Computed values

With AM05, we obtain for Fe2TeSeS2 (space group Pm, #6) (under an applied pressure of 12 GPa) a density of states within about 0.2 eV of the Fermi level of 0.168 states/eV per atom.

Calculations on Tl3WO3F3 (space group R3, #146) with BEEF-vdW (remark: doubtful) yield a hole mass (harmonic mean over directions) of 1.471 m_e.